At the HSE level, C at the O position (C_O) (next to 3 Al) in magnesium aluminate (MgAl2O4) (Cmcm, #63) (6.25% C doping) shows an a-axis lattice constant of 2.818 Å, a b of 9.192 Å, a c-axis length of 9.393 Å, an avg. dopant–NN distance (3 neighbors) of 2.032 Å and a ΔV_atom/V_atom of 2.378 %.